First-principles data

KCdN3O6 (R3), V_{N}^{0} center, cell size N_atoms = 33
functional: r2SCAN meta-GGA
net spin moment of the cell: 1 μB
largest spin moment on one atom: 0.385 μB